Computed values

Task: estimate the r2SCAN, harmonic result for Bi₃Ba₈AsSe₂ (C2).
Answer: min. optical phonon freq. at Γ (DFT-r2SCAN, neg. if imag.) 34 1/cm, highest optical phonon frequency at the Gamma point calculated with r2SCAN without LO/TO splitting 128 1/cm, lowest r2SCAN phonon frequency at zone-boundary points q = G/2 (negative if imaginary) 27 1/cm, softest unstable phonon frequency calculated with the r2SCAN functional (negative, or 0 if there is none) 0 1/cm, max. phonon freq. (r2SCAN) 148 1/cm and average phonon frequency (r2SCAN) 76 1/cm

Q: What does DFT (r2SCAN) give for SnRhNb (F-43m)?
A: The formation enthalpy is -0.58 eV atom⁻¹.

Task: estimate the DFT (r2SCAN) result for Hf₅Lu₇K₆CsO₂₄ (P1).
Answer: shear modulus 29 GPa and Young's modulus E 77 GPa

Task: estimate the DFT (r2SCAN) result for TiNaKGeO₅ (P1).
Answer: bulk modulus B 17 GPa

Task: estimate the RPA, on RPBE's structures result for the (001) surface of Ni3GeSi5 (P4/nmm).
Answer: CO adsorption energy E_ads calculated within the random-phase approximation (RPA) -1.16 eV

Q: What does r2SCAN+rVV10 give for TaLaC₂ (R-3m)?
A: The net magnetization is 0.00 μB/atom.

Q: What does DFT (r2SCAN) give for an interstitial Cu atom in SnInZnN₃ (Pnnm)?
A: The effective volume of one added copper atom is 13.6 Å³ and the Δμ_tot of the cell upon incorporation of a single Cu atom is 0.00 μ_B.

Task: estimate the DFT (r2SCAN) result for Ti₅Hf₁₂N₁₈ (P-3m1).
Answer: theoretical density 10.99 g/cm3, energy relative to competing phases 74 meV atom⁻¹, crystal binding energy relative to isolated atoms 7.16 eV atom⁻¹ and density of states at the Fermi level 0.17 per eV per atom

Q: What does DFT (r2SCAN) give for Ta₄SiS₂ (I4/mcm)?
A: The theoretical density is 11.69 g/cm3, the energy relative to competing phases is 459 meV atom⁻¹, the crystal binding energy relative to isolated atoms is 6.42 eV atom⁻¹ and the density of states at the Fermi level is 0.36 per eV per atom.

Q: What does hybrid DFT (HSE06) give for Sr5Ru8O24(O2)2 (P-1)?
A: The theoretical bandgap energy is 1.90 eV.

Task: estimate the r2SCAN, for its lowest face result for K3NaIr8Zn4Ge8 (P4mm).
Answer: surface energy γ 0.09 J/m^2 and work function 2.00 eV

Task: estimate the r2SCAN+rVV10 result for PbSn2(SO4)2(SeO4)4 (P-1).
Answer: V/N 13.7 Å³/atom

Task: estimate the DFT (r2SCAN) result for TaHf₃Bi₄Rb₇O₁₈ (Pm).
Answer: shear modulus 30 GPa and Young's modulus E 74 GPa

Q: What does DFT (r2SCAN) give for Zr₆In₂P₃S₆ (R-3)?
A: The theoretical density is 4.69 g/cm3, the energy relative to competing phases is 19 meV atom⁻¹, the crystal binding energy relative to isolated atoms is 5.41 eV atom⁻¹ and the density of states at the Fermi level is 0.30 per eV per atom.

Q: What does DFT (r2SCAN) give for BiCaKF₆ (Cmcm)?
A: The theoretical density is 4.88 g/cm3 and the energy relative to competing phases is 35 meV atom⁻¹.

Q: What does r2SCAN+rVV10 give for the (211) surface of La32CTe23 (I-4)?
A: The surface formation energy is 0.91 J/m^2.